Computed values

Compound, Space group, System, Functional, Remark, Result
an extra Rh atom in amorphous TaN, -, "relaxed from the largest voids, mean over sites", r²SCAN, a learned potential made the glass, "net Bader charge on Rh in the relaxed resting position -0.44 e; Bader atomic volume of Rh in the relaxed resting position 17.7 Å^3; on-site magnetic moment of rhodium in its relaxed configuration 0.0 Bohr magnetons; shortest Rh–X distance (X = any atom), relaxed geometry 2.10 Å"
Rh on W's site in amorphous W2C, -, mean over sites, r²SCAN, a learned potential made the glass, QTAIM charge of Rh -0.32 e; volume of the Bader basin of Rh 15.2 Å^3; local magnetic moment of Rh 0.0 Bohr magnetons; d_NN of Rh 2.16 Å
bare Rh(111), -, "surface Rh atom (bonded to 9 Rh, and to O of the adsorbate; 0.1 Å above the adsorbate-free surface's top heavy atom; one of 4 alike) beside reacted RuO4 (split into O3Ru (on Rh) and O (on Rh)), coverage 1.01 per nm²", r2SCAN on r2SCAN+rVV10 geometries, other products may be lower, "atoms-in-molecules (AIM) charge on Rh in the ground state 0.20 e; Bader atomic charge q(Rh) in the core-hole final state, hole charge counted 0.06 e; difference between the highest and lowest initial-state Rh 3d5/2 shifts of like atoms 0.23 eV"
amorphous Al2O3 with one added Rh atom, -, "charge state +1, averaged over the lowest-energy site in each cell", r²SCAN, a learned potential made the glass, QTAIM charge of Rh 0.40 e; total magnetisation 0.5 Bohr magnetons
"lone Rh atom on unsupported monolayer 1H-MoS2 with one S vacancy on the upper face, under 6% in-plane biaxial tension", -, at the site where it settles coming from above, r2SCAN+rVV10, -, QTAIM charge of Rh -0.07 e; Hirshfeld magnetic moment of Rh 0.02 Bohr magnetons; total magnetisation 1 Bohr magnetons; closest Rh–S distance 2.21 Å; closest Rh–Mo distance 2.61 Å
an extra Rh atom in amorphous InGaZnO4, -, "charge +3, mean over cells' lowest sites", r²SCAN, a learned potential made the glass, QTAIM charge of Rh 1.34 e; total magnetisation 0 Bohr magnetons
"Rh adatom on porous free-standing graphene lacking one six-atom ring, with 6 in-plane O atoms taking the place of the rim atoms", -, "adsorbed state, relaxed", r2SCAN+rVV10, -, QTAIM charge of Rh 0.21 e; Hirshfeld magnetic moment of Rh 0.81 Bohr magnetons; total magnetisation 1 Bohr magnetons; closest Rh–C distance 2.02 Å
Rh_Ru in a-Ru50Zr50, -, arithmetic mean over sites, r²SCAN, a learned potential made the glass, QTAIM charge of Rh -1.51 e; volume of the Bader basin of Rh 21.8 Å^3; local magnetic moment of Rh 0.0 Bohr magnetons; d_NN of Rh 2.64 Å
amorphous Ti47N33O20 with one added Rh atom, -, "starting positions at the largest voids, after relaxation, mean over sites", r²SCAN, a learned potential made the glass, Q_B(Rh) at the TS of the lowest-E_a hop -0.28 e; Bader volume of Rh at the saddle point of the lowest-barrier hop 19.0 Å^3; magnetic moment of Rh at the easiest hop's saddle 0.0 Bohr magnetons; distance from Rh to its nearest atom at the easiest hop's saddle 2.05 Å
an extra Rh atom in amorphous TaB2, -, "relaxed from the largest voids, mean over sites", r²SCAN, a learned potential made the glass, Q_B(Rh) at the TS of the lowest-E_a hop -0.53 e; Bader volume of Rh at the saddle point of the lowest-barrier hop 14.9 Å^3; magnetic moment of Rh at the easiest hop's saddle 0.0 Bohr magnetons; distance from Rh to its nearest atom at the easiest hop's saddle 2.03 Å
elemental tantalum (Ta), Im-3m, "Rh solute atom at an Ta lattice site, coherent TB on (112),, after shear displacement parallel to the boundary plane, starting from the ideal structure", r²SCAN, -, "QTAIM charge of Rh in the site adjacent to the fault plane -1.43 e; d_NN(Rh), site closest to fault plane 2.788 Å; Bader charge on Rh in the bulk-like region far from the fault -1.48 e; shortest bond length of Rh in the bulk-like region away from the fault 2.821 Å; relaxation volume far from the fault -5.4 Å^3"
amorphous TaC with one added Rh atom, -, "starting positions at the largest voids, after relaxation, mean over sites", r²SCAN, a learned potential made the glass, Q_B(Rh) at the TS of the lowest-E_a hop -0.33 e; Bader volume of Rh at the saddle point of the lowest-barrier hop 17.0 Å^3; magnetic moment of Rh at the easiest hop's saddle 0.0 Bohr magnetons; distance from Rh to its nearest atom at the easiest hop's saddle 2.11 Å
single Rh impurity atom in fluorosilicate glass (FSG) (SiOF) with 7% F, -, "charge state +1, averaged over cells", r²SCAN, the glass is a bond-switching model, "Rh Bader charge, initial configuration of migration 0.76 e; total magnetic moment in the initial state of migration 2 Bohr magnetons; distance between Rh and the closest neighboring atom in the initial configuration for migration 2.33 Å; strain energy of the amorphous host at the initial state of the hop 0.42 eV"
one Rh adatom on free-standing monolayer h-BN with a four-atom hole (one N and its three neighbours) whose 6 rim atoms are replaced by O, -, "adsorbed state, relaxed", r2SCAN+rVV10, -, QTAIM charge of Rh 0.20 e; Hirshfeld magnetic moment of Rh 1.00 Bohr magnetons; total magnetisation 1 Bohr magnetons; closest Rh–O distance 2.12 Å; closest Rh–B distance 2.18 Å
amorphous Ru50Ta50 with one added Rh atom, -, "starting positions at the largest voids, after relaxation, mean over sites", r²SCAN, a learned potential made the glass, Q_B(Rh) at the TS of the lowest-E_a hop -0.92 e; Bader volume of Rh at the saddle point of the lowest-barrier hop 17.8 Å^3; magnetic moment of Rh at the easiest hop's saddle 0.0 Bohr magnetons; distance from Rh to its nearest atom at the easiest hop's saddle 2.43 Å
an extra Rh atom in amorphous TiB2, -, "relaxed from the largest voids, mean over sites", r²SCAN, a learned potential made the glass, "net Bader charge on Rh in the relaxed resting position -0.48 e; Bader atomic volume of Rh in the relaxed resting position 15.8 Å^3; on-site magnetic moment of rhodium in its relaxed configuration 0.0 Bohr magnetons; shortest Rh–X distance (X = any atom), relaxed geometry 2.12 Å"
amorphous Ni60Nb40 with one added Rh atom, -, "starting positions at the largest voids, after relaxation, mean over sites", r²SCAN, a learned potential made the glass, Q_B(Rh) at the TS of the lowest-E_a hop -0.87 e; Bader volume of Rh at the saddle point of the lowest-barrier hop 17.3 Å^3; magnetic moment of Rh at the easiest hop's saddle 0.0 Bohr magnetons; distance from Rh to its nearest atom at the easiest hop's saddle 2.37 Å
metallic silver (Ag), Fm-3m, Rh_Ag at the ISF on the (111) plane, r²SCAN, -, "QTAIM charge of Rh in the site adjacent to the fault plane -0.24 e; d_NN(Rh), site closest to fault plane 2.869 Å; Bader charge on Rh in the bulk-like region far from the fault -0.24 e; shortest bond length of Rh in the bulk-like region away from the fault 2.864 Å; relaxation volume far from the fault -4.6 Å^3"
an extra Rh atom in hydrogenated amorphous silicon nitride (SiN:H) with 20% H, -, "charge 0, mean over cells' lowest sites", r²SCAN, the glass is a bond-switching model; the guest binds to a flaw of the glass in some cells, QTAIM charge of Rh -0.33 e; total magnetisation 1 Bohr magnetons
Rh on Ta's site in amorphous Ta75Si25, -, mean over sites, r²SCAN, a learned potential made the glass, QTAIM charge of Rh -1.34 e; volume of the Bader basin of Rh 18.9 Å^3; local magnetic moment of Rh 0.0 Bohr magnetons; d_NN of Rh 2.36 Å
Rh_Mo in a-MoN, -, arithmetic mean over sites, r²SCAN, a learned potential made the glass, QTAIM charge of Rh 0.37 e; volume of the Bader basin of Rh 13.9 Å^3; local magnetic moment of Rh 0.0 Bohr magnetons; d_NN of Rh 2.05 Å
an extra Rh atom in organosilicate glass (SiCOH) with one methyl group to each Si, -, "charge 0, mean over cells' lowest sites", r²SCAN, the glass is a bond-switching model, QTAIM charge of Rh -0.24 e; total magnetisation 1 Bohr magnetons
amorphous HfO2 with one added Rh atom, -, "charge state 0, averaged over cells", r²SCAN, a learned potential made the glass, Bader charge of Rh at the transition state of migration 0.15 e; M_tot at the migration TS 1 Bohr magnetons; nearest-neighbour distance of Rh at the migration saddle point 2.06 Å; strain energy of the amorphous host at the migration saddle point 1.28 eV
amorphous WSi2 with one added Rh atom, -, "starting positions at the largest voids, after relaxation, mean over sites", r²SCAN, a learned potential made the glass, "net Bader charge on Rh in the relaxed resting position -1.06 e; Bader atomic volume of Rh in the relaxed resting position 17.3 Å^3; on-site magnetic moment of rhodium in its relaxed configuration 0.0 Bohr magnetons; shortest Rh–X distance (X = any atom), relaxed geometry 2.37 Å"
one Rh atom on free-standing monolayer InSe with one Se vacancy in the upper face, -, where it lands from below, r2SCAN+rVV10, -, QTAIM charge of Rh -0.03 e; Hirshfeld magnetic moment of Rh 0.74 Bohr magnetons; total magnetisation 1 Bohr magnetons; closest Rh–Se distance 2.41 Å; closest Rh–In distance 2.44 Å
amorphous W50Si20N30 with one added Rh atom, -, "starting positions at the largest voids, after relaxation, mean over sites", r²SCAN, a learned potential made the glass, "net Bader charge on Rh in the relaxed resting position -0.67 e; Bader atomic volume of Rh in the relaxed resting position 16.2 Å^3; on-site magnetic moment of rhodium in its relaxed configuration 0.0 Bohr magnetons; shortest Rh–X distance (X = any atom), relaxed geometry 2.21 Å"
amorphous Ni50Zr50 with one added Rh atom, -, "starting positions at the largest voids, after relaxation, mean over sites", r²SCAN, a learned potential made the glass, Q_B(Rh) at the TS of the lowest-E_a hop -1.52 e; Bader volume of Rh at the saddle point of the lowest-barrier hop 22.0 Å^3; magnetic moment of Rh at the easiest hop's saddle 0.0 Bohr magnetons; distance from Rh to its nearest atom at the easiest hop's saddle 2.45 Å
single Rh atom inserted into an amorphous SiCN:H network with 39 at.% H, -, "charge state 0, averaged over the lowest-energy site in each cell", r²SCAN, the glass is a bond-switching model, QTAIM charge of Rh -0.35 e; total magnetisation 1 Bohr magnetons
Rh (single atom) / free-standing pristine 1L 1H-TaS2, -, "adsorbed state, relaxed", rev-vdW-DF2, -, QTAIM charge of Rh -0.13 e; Hirshfeld magnetic moment of Rh 0.00 Bohr magnetons; total magnetisation 0 Bohr magnetons; closest Rh–S distance 2.23 Å; closest Rh–Ta distance 2.68 Å
amorphous Si3N4 with one added Rh atom, -, "charge state +1, averaged over cells", r²SCAN, a learned potential made the glass; the guest binds to a flaw of the glass in some cells, "Rh Bader charge, initial configuration of migration 0.22 e; total magnetic moment in the initial state of migration 0 Bohr magnetons; distance between Rh and the closest neighboring atom in the initial configuration for migration 2.03 Å; strain energy of the amorphous host at the initial state of the hop 1.95 eV"
monoclinic HfO2, P21/c, "interstitial Rh, charge +1, atom: Rh with 4 O at 2.04 Å and 2 Hf at 2.51 Å, part of the defect", r²SCAN, -, QTAIM atomic charge of Rh in the ground state 0.46 e
titanium disilicide (TiSi2), Fddd, Rh substituting for Ti (Rh_Ti), r²SCAN, -, q_Bader(Rh) -0.77 e; magnetic moment on the Rh atom 0.0 Bohr magnetons; relaxation volume -4.1 Å^3; nearest Rh–Si separation 2.54 Å; nearest Rh–Ti separation 3.21 Å